crystal, symmetry, case, method, remark, result, experiment
chalcopyrite In₀.₅Al₀.₅As, -, -, HSE06 hybrid DFT, -, calculated minimum direct band gap 1.57 eV; calculated fundamental gap including spin–orbit effects 1.47 eV, -
RbNaPrNbO₅, No. 129, -, r2SCAN meta-GGA, 4f moments left out, net magnetization 0.0 μB/atom, -
Ba₃SbP, No. 14, -, HSE06 hybrid DFT, -, calculated minimum direct band gap 1.36 eV; calculated fundamental gap including spin–orbit effects 1.28 eV, -
Cu₂ZnGeTeS₃, No. 1, -, r2SCAN+rVV10, -, bulk modulus B_0 76 GPa, -
CaCu₄Zn₈, No. 139, -, r2SCAN meta-GGA, -, average volume per atom 14 Å³/atom, -
tetragonal lanthanum dicarbide, -, -, r2SCAN meta-GGA, -, E_f -0.3 eV atom⁻¹, formation enthalpy = -17 kcal/mol (298 K)
Cs₄ZnP₂, No. 166, (0001) slab, r2SCAN meta-GGA, -, surface energy 0.1 J/m2, -
Nb₂O₂(Se₂O₅)(SeO₃)₂, No. 7, -, HSE06 hybrid DFT, -, calculated minimum direct band gap 3.71 eV, -
ZrTi₂Ga₄, No. 139, (001) slab, r2SCAN meta-GGA, -, surface energy 1.7 J/m2, -
ZrTe5, Cmcm, -, r2SCAN+rVV10, -, E_f -0.6 eV atom⁻¹, -
Ba₅Bi₂O₂, No. 12, -, r2SCAN+rVV10, -, shear modulus G 15 GPa; modulus of elasticity 38 GPa, -
K₂TiTeO₆, No. 163, -, HSE06 hybrid DFT, -, calculated minimum direct band gap 4.07 eV; calculated fundamental gap including spin–orbit effects 3.99 eV, -
LiSr3TaO6, R-3c, (01-12) surface, r2SCAN meta-GGA, -, ionization potential 3.7 eV, -
chalcopyrite Ga₀.₅Al₀.₅As, -, (102) slab, r2SCAN meta-GGA, -, surface energy 0.8 J/m2, -
BaLaO, No. 129, -, "a learned potential, on slabs that it relaxed and DFT didn't", -, "mean surface energy γ of the equilibrium morphology (slabs relaxed by ML force field, not by DFT) 0.51 J/m2; area fraction of the dominant facet family in the Wulff shape (MLIP-relaxed slabs, no DFT relaxation) 61 %; flatness of the Wulff polyhedron based on surface slabs relaxed only with a machine-learned force field 1.331; equilibrium morphology elongation (slabs optimised with an ML potential, not with DFT) 1; Wulff shape sphericity (MLIP-relaxed slabs, no DFT relaxation) 0.92", -
CeCoAl₄, No. 51, -, DFT (PBEsol), -, net magnetization 0.1 μB/atom, -
(SF₆)₇(PF₆), No. 229, -, rev-vdW-DF2, -, average volume per atom 14 Å³/atom, -
Hf₂Ir, No. 62, spin-paired calculation, r2SCAN meta-GGA, -, calculated band gap E_g 0.0 eV, -
magnesium orthotellurate (Mg₃TeO₆), No. 148, -, HSE06+D3, -, calculated band gap E_g 5.4 eV, -
GdCoGa₂, No. 65, -, r2SCAN meta-GGA, -, calculated band gap E_g 0.0 eV, -
BiMg2O4, Fd-3m, (210) surface, r2SCAN meta-GGA, -, surface energy 1.0 J/m2, -
Ta₇Mo₅, No. 65, (041) slab, r2SCAN meta-GGA, -, WF 4.4 eV, -
Sn₇SbO₁₆, No. 71, (010) slab, r2SCAN meta-GGA, -, WF 5.4 eV, -
Ca₂Pt₃Si₅, No. 72, -, r2SCAN meta-GGA, -, net magnetization 0.0 μB/atom, -
CsAg2BiS3, P21/c, -, r2SCAN+rVV10, -, density 5.92 g/cm³; energy above the lowest-energy combination of other phases -2 meV per atom; cohesive energy 3.28 eV atom⁻¹, -
Ag₂HgSiTeSe₃, No. 1, -, r2SCAN+rVV10, -, net magnetization 0.0 μB/atom, -
Pd₂GaTe, No. 14, -, r2SCAN meta-GGA, -, density 8.94 g/cm³; energy above the lowest-energy combination of other phases 32 meV per atom; cohesive energy 3.83 eV atom⁻¹; D(E_F) 0.33 per eV per atom, -
SrLaAl, No. 194, -, r2SCAN meta-GGA, -, average volume per atom 33 Å³/atom, -
LaY₄Ag₅, No. 123, -, r2SCAN meta-GGA, -, calculated band gap E_g 0.0 eV, -
InI, Cmcm, (010) surface, r2SCAN+rVV10, -, energy of adsorption of CO using the density functional chosen for this attempt -0.116 eV; CO bond length after adsorption 1.129 angstrom, -
CaYRuH₆, No. 216, -, r2SCAN meta-GGA, -, net magnetization 0.0 μB/atom, -
Pu2Sn, P63/mmc, -, r2SCAN meta-GGA, -, E_f -0.6 eV atom⁻¹, -